We ran r2SCAN+rVV10 on KF3 (Pnma, No. 62) and found that its V/N is 15 Å3/atom.

We ran DFT-PBE on NaLi2Bi (P63/mmc) and found that its V/N is 25 Å3/atom.